Computed values

MgPbSnSe₃ (space group P3m1), (112̄0) slab, film thickness 6.2 Å by HSE06 => calculated bandgap 0.95 eV
ZrS₂I₂ (space group C2/m), 2D form, 2 layers thick by HISS+SOC => calculated bandgap 2.57 eV
Co₃NiCu₆ (space group C2) by HSE06 => calculated bandgap 0.00 eV
Ta₆V₇ (space group R3̄m), (101̄1) slab, film thickness 4.3 Å by r²SCAN => calculated bandgap 0.00 eV
Zr₄NbC₄ (space group I4/m), (001) slab, film thickness 7.0 Å by PBEsol => calculated bandgap 0.00 eV
rock-salt ZnSe by HISS => calculated bandgap 0.00 eV; vs observed: ZnSe (phase not stated): band gap 2.82 eV (direct (Γ), extrapolated to 0 K)
Ca₂H₃Br (space group P3̄m1) by r²SCAN => calculated bandgap 2.10 eV
ordered In₀.₇₅Al₀.₂₅Sb (space group Fmm2) by M08-HX => calculated bandgap 3.14 eV